Calculated properties

r2SCAN run on AlCu6Ni (space group P4/mmm, tetragonal) finished: bulk modulus K = 165 GPa
PET-OMat-S (machine-learned potential) run on Al2Ru7 (space group P-3m1, trigonal) finished: bulk modulus K = 236 GPa
MACE-MPA-0 (machine-learned potential) run on Al4FeSc2Sn2 (space group I4/mmm, tetragonal) finished: bulk modulus K = 86 GPa
LDA run on NaPRb2 (space group P6_3/mmc, hexagonal) finished: bulk modulus K = 19 GPa
PBEsol run on CaSe2 (space group C2/c, monoclinic) finished: bulk modulus K = 46 GPa
rVV10 run on Hf4MoS8Te2 (space group P3m1, trigonal) finished: bulk modulus K = 37 GPa
MACE-MPA-0 (machine-learned potential) run on C4MoV3 (space group P4/mmm, tetragonal), cell parameters taken from V3CrC4 finished: bulk modulus K = 445 GPa
r2SCAN run on AlH6La (space group R-3m, rhombohedral) finished: bulk modulus K = 61 GPa
PET-OMat-S (machine-learned potential) run on AlGa4InN8Y2 (space group Amm2, orthorhombic) finished: bulk modulus K = 138 GPa
PBEsol run on Sn3CuAg2 (space group R-3c) finished: bulk modulus K = 81 GPa
PBEsol run on AlCo6Ge5 (space group Cmmm, orthorhombic) finished: bulk modulus K = 182 GPa
PBEsol run on Fe3CoNi2 (space group C2/m), on the lattice of Fe3CoPd2 finished: bulk modulus K = 102 GPa
BEEF-vdW run on face-centered cubic Rn, relaxed from R-3m finished: bulk modulus K = 3 GPa
PET-OMat-S (machine-learned potential) run on TaCo4Ge6 (space group I-42m) finished: bulk modulus K = 141 GPa
HSE06 run on Se2TaZr (space group P6_3/mmc, hexagonal) finished: bulk modulus K = 100 GPa
PBEsol run on Pb4S2Se3Zn (space group R-3m, rhombohedral) (remark: doubtful: the cell is unstable against strain in DFT) finished: bulk modulus K = 60 GPa